First-principles data

| crystal | symmetry | system | functional | remark | result |
|---|---|---|---|---|---|
| SiMe3(NMe2) adsorbed on hydroxylated monoclinic HfO2(-111), with 2.3 terminal OH and 2.3 bridging OH per nm² | - | adsorbed as the whole molecule, 0.76 per square nanometre | RPBE-D3//r2SCAN+rVV10 | not checked against measurements | electronic adsorption energy ΔE_ads, exothermic negative -1.08 eV |
| CF2/wz-ZnO(10-10), hydroxylated (terminal OH: 3.0 nm⁻², bridging OH: 3.0 nm⁻², H2O: 3.0 nm⁻²) | - | coverage 0.75 per nm², reacted: CHF2 (with H from the surface, on O) | rev-vdW-DF2//r2SCAN+rVV10 | not checked against measurements; other products may be lower | reactive chemisorption energy, gas-phase reference (negative = exothermic) -2.93 eV |
| H-transfer step from adsorbed SiHCl to the W(110) surface, SiHCl* → SiCl* + H* | - | - | rev-vdW-DF2 | not checked against measurements | energy change of the surface reaction, each species adsorbed on its own -0.49 eV |
| cubic Y2O3 | Ia-3 | interstitial H next to interstitial O, in its lowest form at each charge | hybrid DFT (HSE06) | not checked against measurements | lowest principal value of the defect elastic dipole, q = -1, Fermi energy at the valence-band maximum (expansion positive) 5.0 eV; median eigenvalue of Pij for q = -1 and EF = Ev (positive = lattice expansion) 7.0 eV; highest principal component of the elastic dipole tensor, P_max (charge state -1, Fermi level at the valence band maximum, positive for expansion of the host) 14.7 eV |
| SiH4 adsorbate on the unpassivated Ta-terminated θ-TaN(0001) surface | - | adsorbed as the whole molecule, 1.12 per square nanometre | r2SCAN+rVV10 | this method missed its lab check; the surface is metastable, as it has a lower form; at best metastable, as a reacted form is lower in r2SCAN+rVV10 | electronic adsorption energy ΔE_ads, exothermic negative -3.30 eV |
| InGaZnO4 (amorphous, quench rate = 270 K/ps) | - | O atom (bonded to 1 In, 1 Ga and 1 Zn; 3.59 Å from the defect) at interstitial H (charge +1; as a hydroxyl; nearest metals Ga at 2.3 Å, Zn at 2.5 Å, Zn at 2.6 Å, Ga at 2.6 Å and Zn at 2.8 Å) | DFT (r2SCAN) | not checked against measurements; a learned potential made the glass; includes a lasting rearrangement of the glass; without the cell's charged background, about 0.2 eV higher per unit of positive charge; with the core hole its sign may differ | initial-state ΔBE(O 1s) vs. the O mean in the defect-free film -0.10 eV; initial-state chemical shift of the O 1s XPS binding energy from the same atom's defect-free value -0.04 eV |
| OH-terminated amorphous SiO2 (4.1 OH nm⁻²) | - | I atom (in H2ISi; bonded to Si; accepting an H bond from O) of the adsorbed product of the step O-H* + SiH2I2 → O-SiH2I* + HI, adsorbate coverage of 0.69 per nm² | PBEsol ΔSCF on r2SCAN+rVV10 geometries | not checked against measurements; one small patch, and a learned potential made the glass; the surface is metastable, as it has a lower form; the product may have lower forms | I 3d5/2 BE shift (reference: I attached to Si in SiH2I2 vapor) -0.33 eV |
| surface reaction CH3CNCH3(ads) + O(ads) → CH3NCCH2(ads) + OH(ads) on Ru(10-11) | - | - | RPBE//rev-vdW-DF2 | not checked against measurements | energy change of the surface reaction, each species adsorbed on its own 0.47 eV |
| gas-phase dissociation ZnEt2(NCMe) → ZnEt2 + MeCN | - | NCMe: acetonitrile | PBE0-D3(BJ)//ωB97X-D3(BJ) | not checked against measurements | energy required to break the bond at T = 0 K 0.21 eV |
| gaseous ZnPh2 | - | name: diphenylzinc | ωB97M-V//ωB97X-D3(BJ) | - | C 2p character of the vertically ionized orbital 98 %; root-mean-square radius of the orbital emptied on vertical ionisation 1.8 Å |
| silicon (Si) | - | Sn-vacancy complex (V_Si–Sn_Si), total spin moment of 1 μB in the +1 charge state and 2 μB in the 0 charge state | hybrid DFT (HSE06) | it has rearranged away from the named sites; the spin is unsure; such energies were too low in their lab check | vertical emission energy for radiative electron capture at charge state +1 0.90 eV; vertical optical transition energy for electron ionization at q = 0 0.97 eV; vertical PL energy, valence band hole captured by the defect at q = 0 0.17 eV; vertical photoionisation energy for hole release from charge state +1 0.24 eV |
| the reaction CH2CO* → CHCO* + H* on Rh(111) | - | - | optB88-vdW//rev-vdW-DF2 | the same calculation in rev-vdW-DF2 missed its lab check | barrier height from the adsorbed reactant to the transition state 0.55 eV; TS energy vs. gas-phase reactant -1.16 eV |
| O-covered Ge(100) at 0.8 O atoms/nm², starting from the clean p(2×2) buckled-dimer surface | - | reaction H2O(g) → O(surface) + H2(g), cell area 1.28 nm² | rev-vdW-DF2//r2SCAN+rVV10 | r2SCAN+rVV10 missed its lab check on metals; a rebuilt layer, which a real surface needn't reach | mean reaction energy between zero coverage and this coverage -0.03 eV |
| ordered Ge0.25Si0.75 | #115 | Y-for-Ge substitution (Y_Ge), alloy with an ordered atomic arrangement | DD-RSH-CAM | this charge state isn't settled | d_min(Y–Si), q = +1 2.70 Å; off-center displacement of Y (charge state +1) 0.95 Å |
| interstitial O at the Σ5 (210)[001] symmetric tilt grain boundary in CsCl-type RuAl | - | one solute atom per 1.19 nm² | DFT (PBEsol) | not checked against measurements | lowest segregation energy relative to an interstitial site in bulk RuAl (negative = favored) -0.86 eV |
| reaction C2H2* → 2 CH* on Mo/N-terminated β-Mo2N(001) | - | - | optB88-vdW//rev-vdW-DF2 | not checked against measurements | energy change of the surface reaction, each species adsorbed on its own -1.01 eV |